Computed values

DFT-HSE06 run on LaY7O12 (C2/c), (001) surface, ending in Y4O6 over O, from the bulk band edges finished: CBM depth below vacuum = 0.23 eV